DFT results

We ran vdW-DF3-opt2 on WTlOI₂Br₂ (C2/m) and found that its mean atomic volume is 28.6 A^3/atom.
When MgCd4Te5 (I-4m2) (-2% biaxial strain in the (001) plane) is calculated with r²SCANh, the mean atomic volume is 34.3 A^3/atom.